{"formula": "amorphous Si3N4 film surface with NH2 and NH site densities of 4.3 and 4.3 nm⁻², respectively", "case": "tetrakis(dimethylamido)hafnium adsorbed on a full inhibitor layer of hexafluoroacetylacetone (enol) (bound by Hhfac + NH2* → C5HO2F6* + NH3; 1.7 per nm²), less one molecule per cell,, 1.16 nm² cell, gas at 10 Pa", "xc": "transition-state theory on rev-vdW-DF2//r2SCAN+rVV10", "remark": "not checked against measurements; one patch of a glass that a learned potential made; the slab has a lower form; with estimated vibrations", "log10(θ) at adsorption-desorption equilibrium for the intact molecule, 250 °C, reactions ignored": -7.4}
{"formula": "amorphous SiO2 with 4.1 OH per nm²", "case": "isopropoxodimethylaluminium adsorbed on a full inhibitor layer of acetic acid (bound by AcOH + OH* → C2H3O2* + H2O; 3.4 per nm²), less one molecule per cell,, 1.45 nm² cell, gas at 10 Pa", "xc": "transition-state theory on rev-vdW-DF2//r2SCAN+rVV10", "remark": "not checked against measurements; one patch of a glass that a learned potential made; the slab has a lower form; with estimated vibrations", "log10(θ) at adsorption-desorption equilibrium for the intact molecule, 250 °C, reactions ignored": -4.3}